When Co1 Pd1 Ti1 Zn1 (P4mm) is calculated with DFT (r2SCAN), the Curie transition temperature is 290 K, the mean-field ordering temperature is 359 K, the Weiss temperature θ_W is 359 K and the spin-wave bandwidth is 302 meV.
We ran r2SCAN + spin-orbit coupling on Ba1 O6 P1 V1 (P2_1/c) and found that its SOC-induced valence-band spin splitting is 0.00 meV, its valence-band spin-splitting coefficient α is 0.00 eV Å, its conduction-band spin splitting is 0.00 meV and its CB spin-splitting coefficient α is 0.00 eV Å.
We ran DFT (r2SCAN) on Ga3 In1 Sr3 (C2/m) and found that its V_zz(In) is -2.86 ×10²¹ V/m², its asymmetry parameter of the electric field gradient at In is 0.66, its In quadrupolar coupling constant C_Q (absolute value) is 53.3 MHz and its highest In NQR frequency is 8.57 MHz.
When Ag2Ru2O7 (Fd-3m) is calculated with DFT (r2SCAN), the ħω_p is 1.78 eV, the √⟨v_F²⟩ is 2.22 ×10⁵ m/s, the product of electrical resistivity ρ and carrier mean free path λ is 37.0 ×10⁻¹⁶ Ω m² and the spin polarization of the current is -7 %.
We ran DFT (r2SCAN) on Cu3 O16 W4 Zn1 (P1) and found that its bulk/shear modulus ratio is 2.20, its longitudinal elastic wave velocity (v_l) is 5.04 km s⁻¹, its transverse sound velocity is 2.68 km s⁻¹, its average sound speed v_avg is 2.99 km s⁻¹, its T_Debye is 400 K and its κ_min is 1.2 W/m·K.
We ran DFT (r2SCAN) on C1 Ca2 Ga2 Ru2 (C2/m) and found that its C11 is 151 GPa, its C12 is 34.5 GPa, its C13 is 51.0 GPa, its C22 is 110 GPa, its C23 is 73.0 GPa and its C33 is 112 GPa.
When HfTiPd4Zn2 (P4/mmm) is calculated with DFT (r2SCAN), the Zn 3d electron count per atom (filled states) is 10 and the barycentre of the filled part of the Zn 3d band referenced to the Fermi energy is -7.35 eV.
When Ba4AgP (P4/mmm) is calculated with DFT (r2SCAN), the net magnetic moment μ is 0.00 Bohr magnetons per atom.